ωB97M-V//ωB97X-D3(BJ) predicts that the gas-phase abstraction Zr(N(CH3)2)4 + H → Zr(CH3NCH2)(N(CH3)2)3 + H2 (remark: this method missed its lab check on activation energies) has a ΔH‡(298 K) relative to separated reactants on the doublet surface of 10.1 kJ mol⁻¹.
DFT (r2SCAN) gives 1L CuSbP2S6 (CuInP2S6 prototype) (zero polar displacement, variable-cell relaxed) (remark: not checked against measurements) an energy difference ΔE vs. the polar structure of 298.11 meV per 10-atom cell.
PBE0-D3(BJ) on r2SCAN+rVV10 geometries predicts that the reaction C=C + NH3 → C(NH2)-CH of one molecule with one C=C bond in amorphous C96H54 (a-C:H, [H] = 36 at.%) (at one 1.34 Å bond picked as typical, with the attacked C bonded to 1 H and 2 C, and the double bond's other C to 3 C at angles of 117° and 126° to the bond) (remark: not checked against measurements; the glass is a bond-switching model) has a pre-reaction complex (PRC) formation energy from the free gas molecule and the empty glass host of 0.60 eV.
rev-vdW-DF2 predicts that the reaction AlCpCl* → AlCl* + (Cp)* on Al-terminated D023-ZrAl3(110) (remark: this method missed its lab check) has an energy barrier for the surface reaction from the adsorbed initial state of 0.35 eV.
binary-encounter-Bethe (BEB) theory on G0W0 levels//ωB97X-D3(BJ) predicts that gaseous Pt(OH)(dmap) (name: (1-dimethylamino-2-propoxo)(hydroxo)platinum) (remark: not checked against measurements) has a total electron ionization cross section at 50 eV of 26.9 Å², a total electron ionization cross section at 70 eV of 28.6 Å², a total electron ionization cross section at 100 eV of 28.1 Å², a total electron ionization cross section at 200 eV of 22.7 Å², a total electron ionization cross section at 500 eV of 13.5 Å² and a total electron ionization cross section at 1000 eV of 8.25 Å².
r2SCAN on r2SCAN+rVV10 geometries predicts that a surface Co atom (bonded to 9 Co, and to Hf of the adsorbate; 0.2 Å below the adsorbate-free surface's top heavy atom) beside intact adsorbed HfBr4 on bare Co(0001) (coverage 1.19 per nm²) has a Bader effective charge of cobalt in the ground state of -0.46 e, a final-state partial charge on Co from Bader analysis, including the charge of the core hole of -0.48 e, a local spin magnetic moment on Co in the ground state of 1.32 μB and a local spin moment of Co in the presence of the core hole of 0.20 μB.
LAK with a full core hole on r2SCAN geometries predicts that an O atom (neighbours In at 2.08 Å (which has 5 O), In at 2.10 Å (6 O), In at 2.24 Å (6 O); 2.49 Å from the defect) at an O vacancy (charge 0; the missing O was bonded to 4 In; nearest metals In at 1.9 Å, In at 2.1 Å, In at 2.2 Å, In at 2.6 Å and In at 3.6 Å) in amorphous In-Ga oxide (In:Ga = 2:1) (1 eV broadening, energy scale calibrated to ZnO's measured peak) (remark: such values missed their lab check; a learned potential made the glass; it may ionize in a larger cell) has an O K-edge onset energy (σ = 0.25 Mb) of 531.17 eV, an E_centroid (O K-edge XAS, 528–548 eV) of 538.24 eV, an energy position of peak 1 of 3 in the O K-edge X-ray absorption near-edge structure of 532.6 eV, a hν at the 2nd of 3 O K-edge absorption maxima of 535.5 eV and an energy position of peak 3 of 3 in the O K-edge absorption spectrum of 538.4 eV.
HSE06 on r2SCAN geometries gives an O atom (bonded to 3 Ga; 3.61 Å from the defect) at an O vacancy holding one H (charge +1; as H on metal; the missing O was bonded to 1 In and 2 Zn; nearest metals Zn at 1.9 Å, In at 1.9 Å, Zn at 1.9 Å, Ga at 3.5 Å and Ga at 3.7 Å) in amorphous In-Ga-Zn oxide (In:Ga:Zn = 1:2:1) (remark: such values missed their lab check; a learned potential made the glass; includes a lasting rearrangement of the glass) a ¹⁷O quadrupole coupling constant (C_Q) of 4.29 MHz.
binary-encounter-Bethe (BEB) theory on Hartree-Fock orbitals with an ωB97M-V threshold predicts that gaseous ZnCl(OH) (name: chloro(hydroxo)zinc) (remark: not checked against measurements) has a total electron ionization cross section at 12 eV of 0.0620 Å² and a total electron ionization cross section at 15 eV of 0.818 Å².
DD-PBE0 on HSE06 geometries gives interstitial Au in wurtzite GaN [P63mc] (charge +2, spin 1/2, about Cs symmetry, nucleus: Ga with 4 N at 1.90 to 2.01 Å and 1 Ga at 2.73 Å, 5.69 Å from the atom with the most spin) (remark: the sign means little, as η is near 1) a CQ(⁶⁹Ga) of -31.1 MHz.
G0W0@ωB97X-D3(BJ)//ωB97X-D3(BJ) predicts that gaseous WO2(NEt2)2 (name: bis(diethylamido)dioxotungsten) (remark: not checked against measurements) has an electron binding energy of occupied level 7, numbered downward from the highest with degenerate levels taken together of 12.4 eV, an electron binding energy of occupied level 8, numbered downward from the highest with degenerate levels taken together of 12.4 eV, an electron binding energy of occupied level 9, numbered downward from the highest with degenerate levels taken together of 12.5 eV, an electron binding energy of occupied level 10, numbered downward from the highest with degenerate levels taken together of 12.8 eV, an electron binding energy of occupied level 11, numbered downward from the highest with degenerate levels taken together of 13.2 eV and an electron binding energy of occupied level 12, numbered downward from the highest with degenerate levels taken together of 13.3 eV.
r2SCAN+rVV10 gives a lone S atom on freestanding monolayer h-BN hosting a 21.8° tilt boundary of 5–7 rings with homonuclear B–B bonds (through-sheet diffusion saddle point, relaxed defect differs above and below, one side chosen as upper) (remark: bonds of the sheet break open) a maximum guest harmonic frequency in the rigid-sheet approximation of 545 cm⁻¹, a harmonic frequency of the adsorbate's 2nd highest mode (frozen substrate) of 528 cm⁻¹ and a guest-only harmonic frequency, 3rd highest mode (sheet fixed, imaginary shown negative) of -116 cm⁻¹.
DFT (r2SCAN) predicts that interstitial H next to interstitial H in zinc-blende GaP [F-43m] (charge 0, D2d symmetry, atom: the other of the defect's two H, with 1 H as neighbours) has a single-atom spring constant k_max along the stiffest direction with all other atoms clamped of 32.1 eV/Å², an on-site force constant along the intermediate principal axis (all other atoms fixed) of 1.99 eV/Å², an on-site IFC (softest axis, other atoms fixed) of 0.61 eV/Å² and a decrease in harmonic zero-point energy on replacing hydrogen with deuterium of 60 meV.
DFT (r2SCAN) predicts that sphalerite-structure ZnS:Cd (33.3 at.% of cations) (cell and ions relaxed to zero stress, single Zn32Cd16S48 SQS cell) (remark: not checked against measurements) has a total energy relative to the wurtzite structure of -4.4 meV per formula unit.
PBEsol ΔSCF on HSE06 geometries predicts that an O atom (bonded to 1 Ga at 1.84 Å and 2 In at 2.11 to 2.26 Å; 1.5 Å from the defect's centre; 5.0 Å into the amorphous InGaZnO4 from the interface) at interstitial H (charge +1; 4.0 Å into the amorphous InGaZnO4 from the interface) in a stack of non-crystalline HfO2 layer over a non-crystalline InGaZnO4 underlayer (remark: atoms' shifts narrowly missed their lab check; one small model of the interface) has an O 1s core-level shift with respect to the mean binding energy in the interior of a-InGaZnO4 without the defect of 0.20 eV, an O 1s core-level shift in the initial-state approximation, relative to the average for atoms inside the amorphous InGaZnO4 in the absence of the defect of 0.14 eV and a final-state contribution to the O 1s core-level shift relative to the mean line inside defect-free amorphous InGaZnO4 of 0.06 eV.
binary-encounter-Bethe (BEB) theory on Hartree-Fock orbitals with an ωB97M-V threshold gives gaseous AlCl3(NCMe) (name: (acetonitrile)trichloroaluminium) (remark: this method missed its lab check) a peak electron-impact total ionization cross section (TICS) of 17.6 Å².